Simulation summary

According to DFT-r2SCAN, Sc₆PdAs₂Se₃ (C2/m, #12) has a g(EF) of 0.52 per eV per atom.

At the r2SCAN shifted to the HSE06 gap level, CuZnF4 (I-4) shows a long-wavelength refractive index of 1.44, a high-frequency dielectric constant ε∞ of 2.06, a n(589 nm) of 1.44, a birefringence in the long-wavelength limit of 0.064, a birefringence Δn at 589 nm of 0.068 and an Abbe value of 68.

At the DFT-HSE06 level, Li4Be3(AsO4)3Cl (P-43n) shows a calculated energy gap of 6.6 eV.

At the DFT-r2SCAN level, Mg2Ni2Sn (C2/c) shows a ratio of absorption cross-section to particle volume for a small sphere suspended in water at wavelengths of 400 to 700 nm of 16 μm²/μm³ and a ratio of absorption cross-section to particle volume for a small sphere suspended in water at wavelengths of 700 to 1350 nm of 4.8 μm²/μm³.

At the DFT-r2SCAN level, RuB2-type OsB₂ shows an Os 5d electron count per atom (filled states) of 6.7, an osmium 5d band centre (filled states only, Fermi level at zero) of -4.70 eV, a B 2p electron count per atom (filled states) of 2.4 and a boron 2p band centre (filled states only, Fermi level at zero) of -6.25 eV.

According to r2SCAN+rVV10, vacancy-ordered double perovskite Cs₂PtBr₆ has a CBM effective mass of 0.57 m₀.

At the DFT-r2SCAN level, La₃ZnGa (Cmcm, #63) shows a La 5d partial density of states at the Fermi level per eV per La atom of 0.74, a La 4f partial density of states at the Fermi level per eV per La atom of 0.11, a Zn 3d partial density of states at the Fermi level per eV per Zn atom of 0.009, a Ga 4s partial density of states at the Fermi level per eV per Ga atom of 0.039 and a Ga 4p partial density of states at the Fermi level per eV per Ga atom of 0.38.

At the r2SCAN+rVV10 level, CsTlZnBr4 (P21/m) shows a Zn–Br nearest-neighbor distance of 2.38 Å, a Tl–Br nearest-neighbor distance of 3.27 Å and a Cs–Br nearest-neighbor distance of 3.53 Å.

At the DFT-r2SCAN level, ScRh₃Al₂ (P3̄m1, #164) shows a g(EF) of 0.17 per eV per atom.

According to DFT-r2SCAN, Mg₈RhZn₂ (C2/m, #12) has a Mg–Rh nearest-neighbor distance of 2.66 Å and a Mg–Zn nearest-neighbor distance of 2.76 Å.

According to DFT-r2SCAN, CaPaNb₂O₈ (I4̄, #82) has a volume of 13 Å^3/atom.

According to DFT-r2SCAN, Ni₂InAs (Pbcm, #57) has an As quadrupolar coupling constant CQ (absolute value) of 40.6 MHz and a highest-frequency As NQR line of 20.9 MHz.

At the r2SCAN+rVV10 level, CrO3 (C2/c) shows an average Bader volume of Cr of 7.2 Å^3 and an average Bader volume of O of 16.4 Å^3.

At the DFT-r2SCAN level, Sc₄CS (C2/m, #12) shows a volume of 20 Å^3/atom.

At the DFT-r2SCAN level, Y₂Bi₂O₇ (P2₁, #4) shows a B/G of 2.14, a longitudinal acoustic velocity of 4.89 km/s, a shear sound velocity of 2.63 km/s, a mean sound velocity vm of 2.93 km/s, a Debye temperature of 358 K and a κL,min of 0.95 W m⁻¹ K⁻¹.

At the r2SCAN+rVV10 level, SnPO₃F (P2₁/c, #14) shows an O 2p electron count per atom (filled states) of 5.0, an occupied O 2p band centre relative to the VBM of -3.90 eV, a F 2p electron count per atom (filled states) of 5.5 and an occupied F 2p band centre relative to the VBM of -6.13 eV.